First-principles data

crystal; symmetry; case; theory; minimum distance between the two cesium atoms [Å]
CsK11Ga12H12; P1; dopants on mutually distant sites; r²SCAN; 4.690